crystal  symmetry  case  theory  remark  result
triclinic Cs3CuF6  P-1  neutral F vacancy (site 3 of 3), 30-atom supercell  r2SCAN meta-GGA  -  net spin magnetization integrated over the cell 5 μ_B; highest spin magnetic moment among all atomic sites 1.219 μ_B
monoclinic Sr2Bi2O5  P2_1/m  Ge on the Bi site (site 2 of 2), 1 of 8 replaced  optB88-vdW  -  net spin magnetization integrated over the cell 1 μ_B; highest spin magnetic moment among all atomic sites 0.405 μ_B
triclinic Mg2GaHg5Te8  P1  pair in the close arrangement  HSE06 hybrid DFT  doubtful  net spin magnetization integrated over the cell 0.000 μ_B
monoclinic Ag2CdSiS3Se  Cm  As on the Se site, 1 of 4 replaced  r2SCAN+rVV10  -  net spin magnetization integrated over the cell 1 μ_B; highest spin magnetic moment among all atomic sites 0.267 μ_B
triclinic Y4Zr3O12  P-1  vanadium on the Zr site (site 2 of 2), 1 of 6 replaced  DFT (PBEsol)  -  net spin magnetization integrated over the cell 1 μ_B; highest spin magnetic moment among all atomic sites 0.788 μ_B
rhombohedral Al6BP7  R3m  neutral Al vacancy (site 6 of 6), 56-atom supercell  HSE06 hybrid DFT  doubtful  net spin magnetization integrated over the cell 0.500 μ_B; highest spin magnetic moment among all atomic sites 0.163 μ_B
wolframite-type NiMoO4  P2/c  N substituting for O (next to 1 Mo and 2 Ni), 1 in 16  r2SCAN+rVV10  not the ground state  net spin magnetization integrated over the cell 7 μ_B; highest spin magnetic moment among all atomic sites 1.602 μ_B
rhombohedral ScVCr2O6  R3  neutral antisite Sc on the vanadium sublattice, 40-atom supercell  r2SCAN+rVV10  -  net spin magnetization integrated over the cell 18 μ_B; highest spin magnetic moment among all atomic sites 2.530 μ_B
monoclinic CuSO3  C2/m  Se on the O site (2-fold site), 1 of 18 replaced  r2SCAN+D4  -  net spin magnetization integrated over the cell 0.000 μ_B; highest spin magnetic moment among all atomic sites 0.624 μ_B
tetragonal YGe2NbO8  I-4m2  Fe on the Ge site (site 1 of 2), 1 of 6 replaced  LAK  doubtful  net spin magnetization integrated over the cell 4 μ_B
hexagonal La7Rh3  P6_3mc  Ni on the Rh site, 1 of 12 replaced  r2SCAN+rVV10  doubtful: the moment doesn't fit the electron count, so bands are partly filled on this k-mesh  net spin magnetization integrated over the cell 5.563 μ_B; highest spin magnetic moment among all atomic sites 0.127 μ_B
monoclinic Ga2Al5PAs6  Cm  neutral Al vacancy (site 4 of 5), 28-atom supercell  optB86b-vdW  doubtful  net spin magnetization integrated over the cell 0.330 μ_B; highest spin magnetic moment among all atomic sites 0.056 μ_B
monoclinic MgAl2GeO6  C2/c  In on the Mg site, 1 of 4 replaced  DFT (PBEsol)  -  net spin magnetization integrated over the cell 0.926 μ_B; highest spin magnetic moment among all atomic sites 0.268 μ_B
trigonal In2AlPAs2  P3m1  Si on the As site (site 3 of 4), 1 of 16 replaced  DFT-LDA  doubtful: the moment doesn't fit the electron count, so bands are partly filled on this k-mesh  net spin magnetization integrated over the cell 0.502 μ_B; highest spin magnetic moment among all atomic sites 0.153 μ_B
tetragonal LaSi2TaO8  I-4  neutral interstitial Si, 24-atom supercell  r2SCAN+rVV10  -  net spin magnetization integrated over the cell 0.000 μ_B; highest spin magnetic moment among all atomic sites 0.498 μ_B
full-Heusler Co2FeAl  -  Pb on the Co site, 1 of 16 replaced  rev-vdW-DF2  doubtful  net spin magnetization integrated over the cell 39.5 μ_B
Cs2RbFeF6  Fm-3m  neutral F vacancy, 30-atom cell  DFT (PBEsol)  -  net spin magnetization integrated over the cell 14 μ_B; highest spin magnetic moment among all atomic sites 3.923 μ_B
6H-ZnS  P63mc  Pt substituting for Zn (site 1 of 3), 4.17% Pt  r2SCAN+rVV10  doubtful: the moment doesn't fit the electron count, so bands are partly filled on this k-mesh  net spin magnetization integrated over the cell 1.778 μ_B; highest spin magnetic moment among all atomic sites 0.750 μ_B
Sr4HgPb2  R-3m  Ga substituting for Pb, 1 in 8  r2SCAN meta-GGA  doubtful  net spin magnetization integrated over the cell 1 μ_B
Y2ScN3  Cmc21  Cd substituting for Sc, 25% Cd  MGGAC  doubtful: the moment doesn't fit the electron count, so bands are partly filled on this k-mesh  net spin magnetization integrated over the cell 0.704 μ_B; highest spin magnetic moment among all atomic sites 0.151 μ_B
monoclinic CuAuF5  C2/c  Cr on the Cu site, 1 of 4 replaced  rVV10  -  net spin magnetization integrated over the cell 5 μ_B
tetragonal Fe2PtNi  I4/mmm  Ru on the Fe site, 1 of 16 replaced  DFT (PBEsol)  doubtful  net spin magnetization integrated over the cell 48.88 μ_B
rhombohedral In2Ga5Sb7  R3m  neutral Ga vacancy (site 4 of 5), 42-atom supercell  DFT-LDA  doubtful: the moment doesn't fit the electron count, so bands are partly filled on this k-mesh  net spin magnetization integrated over the cell 0.758 μ_B; highest spin magnetic moment among all atomic sites 0.187 μ_B
cubic Mn7CdO12  -  neutral Mn vacancy (4-fold site), 40-atom supercell  HISS  -  net spin magnetization integrated over the cell 47 μ_B; highest spin magnetic moment among all atomic sites 3.648 μ_B
Rb2CaCdF6  Fm-3m  neutral Cd vacancy, 40-atom cell  r2SCAN meta-GGA  doubtful  net spin magnetization integrated over the cell 2 μ_B
RaCd2P2  I4/mmm  neutral P vacancy, 25-atom cell  MS-PBEl  doubtful: the moment doesn't fit the electron count, so bands are partly filled on this k-mesh  net spin magnetization integrated over the cell 0.852 μ_B; highest spin magnetic moment among all atomic sites 0.029 μ_B
monoclinic Y2VO5  C2/c  P on the vanadium site, 1 of 4 replaced  r2SCAN meta-GGA  -  net spin magnetization integrated over the cell 4 μ_B; highest spin magnetic moment among all atomic sites 1.160 μ_B
cubic KBaSb  F-43m  Te on the Sb site, 1 of 8 replaced  DFT (PBEsol)  doubtful: the moment doesn't fit the electron count, so bands are partly filled on this k-mesh  net spin magnetization integrated over the cell 0.750 μ_B; highest spin magnetic moment among all atomic sites 0.021 μ_B
monoclinic CsLiCdO2  C2/m  neutral Cd vacancy, 30-atom supercell  DFT (PBEsol)  -  net spin magnetization integrated over the cell 2 μ_B; highest spin magnetic moment among all atomic sites 0.325 μ_B
monoclinic H2CuSe2O6  P2_1/c  Li on the Cu site, 1 of 4 replaced  r2SCAN meta-GGA  not the ground state  net spin magnetization integrated over the cell 2 μ_B; highest spin magnetic moment among all atomic sites 0.638 μ_B
stannite Cu2CdSnSe4  -  Ru on the Sn site, 1 of 4 replaced  SOGGA  doubtful  net spin magnetization integrated over the cell 0.220 μ_B; highest spin magnetic moment among all atomic sites 0.082 μ_B
trigonal NbMoCo8Al2  P3m1  neutral Al vacancy (next to 3 Al, 12 Co and 1 Nb), 36-atom supercell  DFT (PBEsol)  doubtful  net spin magnetization integrated over the cell 8.157 μ_B